At the PBEsol on r2SCAN geometries level, dissolved Co in Re [P63/mmc] (remark: the same calculation in r2SCAN missed its lab check on differences between solutes) shows an equilibrium activation enthalpy of vacancy-assisted diffusion, with its most stable site as the zero of energy of 5.47 eV. At the LAK + defect scattering theory level, vanadium incorporated on the Si sublattice in CoSi [P2$_1$3] (remark: not checked against measurements; only the initial slope, as a whole at.% may add far less; may not be converged with the cell's size) shows a residual resistivity per atomic percent in the dilute limit of 59.6 μΩ cm per at.%. At the transition-state theory on optB88-vdW//r2SCAN+rVV10 level, the reaction [C4H9O3P]H* + HfCl4 → [C4H9O3P]HfCl3* + HCl at a full inhibitor layer of butylphosphonic acid (bound by BuPO3H2 + OH* → PC4H10O3* + H2O; 3.4 per nm²) on a-SiO$_2$ with a surface OH coverage of 4.1 per nm² (surface cell area 1.45 nm², p = 10 Pa) (remark: not checked against measurements; an unconfirmed saddle; one patch of a glass that a learned potential made; the slab has a lower form; with estimated vibrations) shows an E$_a$(from adsorbed state, 250 °C) in the Arrhenius rate law of 0.80 eV, a log10(k/s⁻¹) from the adsorbed state at 250 °C of 5.4 and a log10 of the reactive uptake coefficient at 250 °C of 0.0. At the r2SCAN+rVV10 level, a slab model of the tetragonal HfO$_2$ (001) surface (P42/nmc, free-standing, 6 cation layers) (indexed with a = 3.6 Å, b = 3.6 Å, c = 5.2 Å, 1 × (3 O → 2 N) per face per 25 Å² cell) (remark: not checked against measurements; the film left that phase as it relaxed, and what it became depends on the search) shows an ECoN in cation layer 1 from the surface (mean of both sides) of 4.9, an ECoN in cation layer 2 from the surface (mean of both sides) of 6.1 and an ECoN in cation layer 3 from the surface (mean of both sides) of 6.9. At the PBEsol on r2SCAN+rVV10 geometries level, Y in place of Hf paired with a vacancy of O at the 180° domain wall on (100) in polar orthorhombic (Pca21) HfO2 (with the tetragonal pattern kept and the polar layers in register, charge +1, defect at (0, 0, 0) and (0.25, -0.25, -0.25) of the non-polar parent's cell, 3-fold O site, one defect per 51 Å² of wall, wall moving with oxygen staying in its cation tetrahedron) (remark: not checked against measurements; the wall slides freely from some places; the fixed cell favours places midway through a step; depends on the cell's width; uncorrected for its images' field, which can attract the wall) shows an overall activation energy for the domain wall to cross the defect, easier direction of 0.734 eV and a maximum cumulative energy rise as the domain wall passes the defect, harder direction of 0.957 eV. According to LAK on r2SCAN geometries, an O atom (bonded to 2 In, 1 Ga and 1 Zn; to 1 In, 1 Ga and 2 Zn without the defect; 3.28 Å from the defect) at interstitial H (charge -1; as a hydroxyl; nearest metals Ga at 2.4 Å, Zn at 2.4 Å, Zn at 2.6 Å, Zn at 2.7 Å and Zn at 2.9 Å) in amorphous In-Ga-Zn-O (In:Ga:Zn = 2:1:2) (remark: such values missed their lab check; a learned potential made the glass; metals trap two of the electrons, and in HSE06 such forms are almost never as stable as charge +1; includes a lasting rearrangement of the glass) has a ¹⁷O C_Q of 3.27 MHz. According to a collision-limit estimate on CCSD(T)//PBE0-D3(BJ), the gas-phase reaction Ru(CO)4(SMe2) → Ru(CO)4 + Me2S (remark: not checked against measurements) has a common logarithm of an upper bound on the high-pressure-limit rate constant in s⁻¹ at 200 °C of 7.0, a common logarithm of an upper bound on the high-pressure-limit rate constant in s⁻¹ at 300 °C of 9.0 and a common logarithm of an upper bound on the high-pressure-limit rate constant in s⁻¹ at 400 °C of 10.5. At the r2SCAN-D4/SMD//B3LYP-D4 level, OH⁻ attack on a GaCl$_2$(H$_2$O)-NH$_2$ cluster representing GaN with Ga–N bond rupture in aqueous medium (3 additional explicit water molecules, 1 M etchant, hydrolysis) (remark: this method missed its lab check; the metal has fewer neighbors than in many solids, so may react far more easily than its film; the metal may hold too few waters; ωB97M-V's barriers on metals are below measured ones) shows a free energy of activation ΔG$_{act}$ (25 °C, max. rise from reactants or any prior minimum) of 26.7 kJ mol⁻¹ and a decadic logarithm of the Eyring–Polanyi rate per bond in s⁻¹ at 25 °C with etchant at 1 mol dm⁻³ of 8.1. At the PBEsol + Landauer transport level, the hcp Ru (11$\bar{2}$2)[1$\bar{1}$00] symmetrical tilt grain boundary containing Mn (substitutional at Ru site, 4.23 solute atoms/nm²) (remark: the same calculation in r2SCAN missed its lab check on pure metals' clean boundaries; the functionals differ widely on the added resistance; what a magnetic solute adds depends strongly on the functional; may not be converged) shows a spin-up specific resistance of 0.930 fΩ m² and a RA of the spin-down channel alone of 1.11 fΩ m². According to PBEsol (partly with r2SCAN force constants) + T-matrix and Boltzmann transport, Be incorporated on the Si sublattice in 4H-SiC (4H structure, h site of the Si sublattice, defect charge -2, scattering by free carriers omitted, mean over directions) (remark: the same calculation in r2SCAN missed its lab check on dopants that give free carriers; the defect's scattering is probably a little low; the change in the bonds probably reaches beyond the atoms calculated) has a 300 K lattice thermal conductivity at a defect density of 1E17 cm-3 of 425 W/(m K), a κ$_L$ at 300 K with 1 × 10¹⁸ defects/cm³ of 424 W/(m K), a κ$_{lat}$(300 K) at a defect concentration of 1×10¹⁹ cm⁻³ of 411 W/(m K), a phononic thermal conductivity at 300 K with 1 × 10²⁰ defects per cubic centimeter of 332 W/(m K) and a lattice thermal conductivity at 300 K for a defect concentration of 1 × 10²¹ cm⁻³ of 173 W/(m K). At the r2SCAN+rVV10 level, the reaction Si-CH3 + HCl → Si-Cl + CH4 of one molecule with one Si-CH3 bond in organosilicate glass (SiCOH) with one methyl group to three Si (modelled as Si30C10O55H30) (at one 1.84 Å bond picked for a low product, with the attacked Si bonded to 3 O and 1 C, and the leaving C to 3 H and 1 Si at angles of 111°, 111° and 111° to the bond, at the transition state) (remark: the glass is a bond-switching model) shows an imaginary-mode wavenumber with the rest of the host held rigid of 358 cm⁻¹, a Si–C distance (attacked atom to leaving atom) of 2.21 Å, a Si–Cl_mol distance at the attacked Si of 2.82 Å, an interatomic distance between the reacting molecule's Cl and the migrating H of 1.82 Å and a C(leaving)–H(transferred) distance of 1.23 Å. At the transition-state theory on CCSD(T)//PBE0-D3(BJ) with Lindemann falloff level, the gas-phase reaction AlH2(N(CH3)2) → AlH3 + CH3NCH2 (remark: the same calculation in ωB97M-V missed its lab check on main-group rates; the saddle lies below the separated products) shows a log10(k/s⁻¹) at 300 °C and 100 Pa N$_2$ of -1.6.